[r2SCAN+SOC] (110)-oriented WRhPt surface [Imm2], 8.9-Å-thick slab: vacuum work function = 5.16 eV
[DFT-r2SCAN] PbSnRu2O6 [R3], neutral Ru vacancy (site 1 of 2), 30-atom cell, from the pure elements (remark: doubtful: a reported test of magnetic order or of stability may not show what is said of it): E_form = -0.41 eV
[DFT-r2SCAN] La3NiIn5 [P31m], neutral nickel-on-indium antisite defect (9-fold site), cell size N_atoms = 27: DOS near EF (about ±0.4 eV) = 0.548 states/eV per atom
[DFT-PBEsol] Rh4NiZnIn2 [P4/mmm], neutral indium-on-zinc antisite defect, 32-atom supercell, elemental reference states: E_form = 0.04 eV
[PBE0] RbNa4I5 [C2/m], neutral iodine vacancy defect (next to 4 Na and 2 Rb), cell size N_atoms = 30: theoretical max. energy gap near EF = 3.361 eV, theoretical energy separation between the highest filled and lowest empty states = 1.111 eV, total spin magnetic moment of the cell = 1 μ_B, maximum local spin moment = 0.037 μ_B
[DFT-HSE06] Mg3Cd4ZnO8 [Pmm2], neutral Cd vacancy (site 2 of 3), 32-atom cell: theoretical max. energy gap near EF = 1.194 eV, theoretical energy separation between the highest filled and lowest empty states = 0.000 eV, total spin magnetic moment of the cell = 2 μ_B, maximum local spin moment = 0.320 μ_B
[DFT-PBEsol] AgIn6Au5Sn3 [P1], gallium incorporated on the indium sublattice (site 1 of 6), 1 out of 12: DOS near EF (about ±0.4 eV) = 0.341 states/eV per atom
[HSEsol] Ba2YB2O6Cl [P2_1/m]: theoretical max. energy gap near EF = 5.678 eV, theoretical energy separation between the highest filled and lowest empty states = 5.678 eV
[DFT-r2SCAN] wurtz-stannite Ag2CdSiS4, antimony incorporated on the cadmium sublattice, 1 out of 4: substitution energy = 2.43 eV
[DFT-r2SCAN] YSc2Al3N6 [P2/m]: theoretical band-gap energy = 1.18 eV
[DFT-r2SCAN] W4C3Si [P63/mmc]: ΔEf = 0.20 eV/atom
[MACE-MPA-0 (machine-learned potential)] Zr3Co2Ag [P4/mmm]: mean atomic volume = 17.6 Å^3/atom
[HSE06+D3(BJ)] ZrTi2SnSe8 [P2/m], sheet, 2 layers: conduction band minimum below the vacuum level = 5.61 eV
[vdW-DF-C09] Hf3Rh2In3 [P-62m]: theoretical band-gap energy = 0.00 eV
[PET-OMat-S+D3(BJ) (machine-learned potential)] SnSiAs2S2 [P1]: mean atomic volume = 24.6 Å^3/atom
[DFT-r2SCAN] YFeGe2 [R-3m] (remark: not the ground state): a-axis lattice constant = 4.037 Å, c-axis length = 15.57 Å
[HISS] Cd4SSe2Te [Pma2], neutral tellurium-on-selenium antisite defect (site 2 of 2), cell size N_atoms = 32: theoretical max. energy gap near EF = 1.681 eV, theoretical energy separation between the highest filled and lowest empty states = 1.681 eV
[PET-OMat-S (machine-learned potential)] HfZr2NbN4 [P4/mmm], (110) surface, 11.2 Å film: surface formation energy = 1.09 J m⁻²
[DFT-r2SCAN] MnPt5 [Cmmm], (010) surface, 11.7 Å film: DOS near EF (about ±0.2 eV) = 0.890 states/eV per atom, spin polarisation near the Fermi level = 6.32 %, maximum local spin moment = 4.011 μ_B
[DFT-PBEsol] InSnI3 [C2/m]: mean atomic volume = 39.0 Å^3/atom
[DFT-HSE06] Zr2TiGeO8 [P1], neutral zirconium vacancy defect (site 1 of 2), cell size N_atoms = 36: theoretical max. energy gap near EF = 2.338 eV, theoretical energy separation between the highest filled and lowest empty states = 2.338 eV, total spin magnetic moment of the cell = 4 μ_B, maximum local spin moment = 1.212 μ_B
[DFT-r2SCAN] Ta2VMoC2 [P3m1], zirconium incorporated on the vanadium sublattice, 1 out of 4: substitution energy = 0.07 eV
[DFT-r2SCAN] HfCo4Zn8 [C2/m], neutral cobalt-on-zinc antisite defect (12-fold site), 26-atom supercell, elemental reference states: E_form = -0.09 eV
[r2SCAN+D3(BJ)] CdHg4Zn3Te8 [Cmm2], neutral Hg interstitial, 32-atom cell, from the pure elements (remark: doubtful: it includes the strain energy of another functional's geometry): E_form = 1.40 eV